## W2Co3Ni3 (R32), +1.5% biaxial strain in the (0001) plane
PBEsol results
V/N: 11.7 Å³ per atom

## CuInSi2O6 (R3, no. 146), +1% equibiaxial strain in (0001)
PBEsol results
V/N: 9.9 Å³ per atom